[HSE] FeBi2F8 (001) surface [C2/m], 8.8 Å film: electron affinity = 1.62 eV
[rev-vdW-DF2] Ba2AuO2I (11-20) surface [R-3m], 10.8 Å film: electron affinity = 2.24 eV
[r²SCAN] In3Ga2P3Sb2 [Cm], (010) surface, 4.2 Å film: electron affinity = 3.53 eV
[vdW-DF2] LaPtSbO6 (11-20) surface [P312], 5.3 Å film: electron affinity = 5.55 eV
[TASK] ordered Ga0.5Al0.5P (11-20) surface [R-3m], 9.6 Å film: electron affinity = 3.97 eV
[OFR2] AgZnVO4, (100) film, about 8 Å thick: electron affinity = 4.60 eV
[HISS] Cd2HgTe3, (100) slab, about 14 Å thick ({11-20} on the underlying hexagonal axes), with S for the outermost Te: electron affinity = 4.24 eV
[r²SCAN] GaAlNAs [Pmn21], (100) surface, 3.5 Å film: electron affinity = 3.39 eV